compound	symmetry	case	method	remark	formation enthalpy [eV]
eta2-AlCu	No. 12	neutral Cu antisite on the Al site (next to 5 Al and 6 Cu), 30-atom supercell, Al-rich conditions	r2SCAN meta-GGA	-	0.99
LiFeAs	P4/nmm	neutral H interstitial, 24-atom cell, from the pure elements	DFT (PBE)	doubtful	0.39
CdZnSi2O6	R3	neutral Cd-on-Zn antisite, 40-atom cell, from the pure elements	DFT (PBE)	doubtful: it includes the strain energy of another functional's geometry	1.22
GeBiSbS₄	No. 160	neutral missing Ge atom, vs. pure elements, 28 atoms/cell	DFT-LDA	doubtful: it includes the strain energy of another functional's geometry	1.04
LiCuGa₂S₄	No. 121	neutral Cu antisite on the Ga site, vs. pure elements, 32 atoms/cell	PET-OMat-S (machine-learned potential)	-	2.00
In4Se3S	P3m1	neutral In vacancy (site 2 of 4), 32-atom cell, from the pure elements	PET-OMat-S+D3(BJ) (machine-learned potential)	-	2.27
ordered MoTe₀.₇₅S₁.₂₅	No. 1	neutral missing S atom (site 5 of 5), vs. pure elements, 24 atoms/cell	r²SCAN+D3(BJ)	-	3.45
cadmium silicon diphosphide	No. 156	neutral Cu in an interstitial position, vs. pure elements, 36 atoms/cell	DFT-LDA	-	0.01
CaCuP	P63/mmc	neutral Ca vacancy, 24-atom cell, from the pure elements	PET-OMAD-S (machine-learned potential)	-	3.81
GeBiSbTe₄	-	neutral missing Te atom (next to 3 Bi and 3 Ge) in a sheet, vs. pure elements, 28 atoms/cell	DFT-LDA	-	1.61
Ba₃TaTi₂O₉	No. 65	neutral missing Ba atom (site 1 of 2), vs. pure elements, 30 atoms/cell	DFT (PBE)	doubtful: it includes the strain energy of another functional's geometry	3.40
SnGe2SiO8	P2	neutral O vacancy (site 3 of 4), 24-atom cell, from the pure elements	revTPSS	doubtful: it includes the strain energy of another functional's geometry	3.33
Ba₂TiPbO₆	No. 99	neutral native Ti interstitial, vs. pure elements, 30 atoms/cell	r2SCAN meta-GGA	-	-1.73
ordered Hf₀.₅Zr₀.₅Se₂	No. 164	neutral missing Se atom (site 1 of 4), vs. pure elements, 36 atoms/cell	DFT-LDA	doubtful: it includes the strain energy of another functional's geometry	3.21
Co₃Fe	No. 221	neutral Fe antisite on the Co site, 32-atom supercell, Fe-rich conditions	SevenNet-l3i5 (machine-learned potential)	-	-0.17
Cd3BeS2Se2	Cmm2	neutral Cd-on-Be antisite, 32-atom cell, from the pure elements	r2SCAN meta-GGA	-	0.41